First-principles data

compound	space group	system	functional	result
CdAlGaSe3Te	P1	(100) biaxial strain, ε = -1.5%	SOGGA	strain energy per atom 2.889 meV per atom; direction-averaged in-plane stress σip (positive for tension) -1.096 GPa
GaAl2As3	I-4m2	(110) biaxial strain, ε = -2.4%	DFT (PBEsol)	strain energy per atom 9.650 meV per atom; direction-averaged in-plane stress σip (positive for tension) -2.855 GPa
rock salt lead(II) telluride	Fm-3m	+2.25% strain applied along the [110] axis	DFT (r2SCAN)	strain energy per atom 2.637 meV per atom; σ_uniaxial (tensile > 0) 1.082 GPa
KSrRhH6	F-43m	+3% biaxial strain in the (110) plane	DFT (r2SCAN)	strain energy per atom 4.848 meV per atom; direction-averaged in-plane stress σip (positive for tension) 1.938 GPa
ScAlN2	P4/mmm	+1.6% (001) biaxial strain, out-of-plane dimension fixed	N12	strain energy per atom 7.887 meV per atom; direction-averaged in-plane stress σip (positive for tension) 8.099 GPa
Pb3CdTe4	Pmmm	(001) biaxial strain, ε = -2%	GFN1-xTB (tight binding)	strain energy per atom 11.38 meV per atom; direction-averaged in-plane stress σip (positive for tension) -3.133 GPa
AlBP2	Pmn21	+1.5% strain applied along the [100] axis	DFT (r2SCAN)	strain energy per atom 2.214 meV per atom; σ_uniaxial (tensile > 0) 3.042 GPa
α-Zn2V2O7	C2/c	+3% biaxial strain in the (001) plane	DFT (r2SCAN)	strain energy per atom 7.320 meV per atom; direction-averaged in-plane stress σip (positive for tension) 3.006 GPa
K3P	P63/mmc	+1.2% biaxial strain in the (0001) plane	PET-OMat-S (machine-learned potential)	strain energy per atom 1.094 meV per atom; direction-averaged in-plane stress σip (positive for tension) 0.393 GPa
Ta2O5	Pmmn	-2% biaxial strain in the (001) plane	DFT (PBEsol)	strain energy per atom 16.91 meV per atom; direction-averaged in-plane stress σip (positive for tension) -9.723 GPa
Mg3STe2	P-3m1	+2% (10-10) biaxial strain, out-of-plane dimension fixed	DFT (r2SCAN)	strain energy per atom 7.633 meV per atom; direction-averaged in-plane stress σip (positive for tension) 2.502 GPa
ScGa2Al2N5	R3m	(0001) biaxial strain, ε = -1%	PET-OMat-S (machine-learned potential)	strain energy per atom 2.943 meV per atom; direction-averaged in-plane stress σip (positive for tension) -3.999 GPa